First-principles data

[PBEsol] La3Al2O7 (I4/mmm), Sr substituting for La (9-fold site), 1 in 12 (remark: doubtful): DOS within ~0.4 eV of EF = 0.179 states/eV per atom